Crystal & System & Functional & Remark & Insertion energy (from the gas phase, negative when bound) [eV] \\
\hline
non-crystalline Al3O3N & one Ar atom, deepest energy well in a single cell, centered 2.14 Å from the closest atom of the undisturbed matrix, with a closest contact of 2.50 Å between Ar and O & r2SCAN on r2SCAN+rVV10 geometries & not checked against measurements; a learned potential made the glass & 2.25 \\